MACE-MPA-0 (machine-learned potential) gives V_Zn[0] in Zn4Cu3Ru (P4/mmm) (32-atom cell, from the pure elements) a formation energy of 1.5 eV.

r²SCANh predicts that pyrochlore-type In2Si2O7 has a calculated widest gap near the Fermi level of 3.544 eV and a calculated gap between filled and empty levels of 3.544 eV.

PBEsol gives CoUP2(100) (P4/nmm) (3.7 Å film) a work function of 4.4 eV.

PBEsol predicts that Zr_Al (6-fold site) in δ-Ni2Al3 (1 in 18) has a density of states within about 0.4 eV of the Fermi level of 0.312 states/eV per atom.

BEEF-vdW predicts that the (11-20) surface of Nb4AuSiC2 (P-6m2) (7.9 Å film) has a density of states within about 0.2 eV of the Fermi level of 0.655 states/eV per atom.

HSE06+D3 predicts that Pb3Ba5O8 (I4mm) has a density of 7.585 g/cm³, a mean distance to the nearest neighbour of 2.385 Å, a lattice constant a of 8.941 Å, a lattice constant c of 7.866 Å, a mean distance from Pb to its 4 nearest neighbours of 2.357 Å and a mean distance from Ba to its 4 nearest neighbours of 2.570 Å.

HISS predicts that Al_S in CuY2S2Te2O14 (P-1) (1 in 6) has a calculated widest gap near the Fermi level of 2.140 eV, a calculated gap between filled and empty levels of 2.041 eV, a net spin moment of the cell of 0.000 μB and a largest spin moment on one atom of 0.262 μB.

r2SCAN gives Zn2Pd2Ca (I4/mmm) a lattice constant a of 4.142 Å, a lattice constant c of 21.56 Å, a density of 6.890 g/cm³, a mean distance to the nearest neighbour of 2.636 Å and a shortest distance between two atoms of 2.490 Å.

HSE06 gives orthorhombic perovskite FeNaF3(001) (8.1 Å film) an ionization energy of 5.2 eV.

PBEsol gives a (110)-oriented film of Zn2Pt3V (about 8 Å thick ({110} on the underlying tetragonal axes), with Pd for the outermost Pt) a mean distance to the nearest neighbour of 2.583 Å, a height between the outermost atoms of 6.042 Å and a distance from a replaced site to the nearest atom of the rest of the film of 2.615 Å.

PBEsol predicts that Ti3Si2 (P4/mbm) has a formation energy of -0.8 eV per atom.

PBEsol gives BiIn3Te(010) (P2_1/m) (4.7 Å film) a mean distance to the nearest neighbour of 2.914 Å, a distance between the film's outermost nuclei of 3.635 Å and a shortest distance between two atoms of 2.834 Å.